Simulation summary

When Ru(CH3NC(CH3)NCH2)(Me-amd) adsorbed on Ru(10-11) (Me-amd: N,N'-dimethylacetamidinate) is calculated with rev-vdW-DF2, the shortest adsorbate-surface Ru-Ru bond length is 2.58 Å, the nearest-neighbour C_ads–Ru_surf distance is 2.13 Å, the nearest-neighbour N_ads–Ru_surf distance is 2.03 Å, the longest Ru–N bond in the adsorbed species is 2.12 Å, the longest C–N bond in the adsorbed species is 1.48 Å and the C–C bond distance in the adsorbate is 1.51 Å.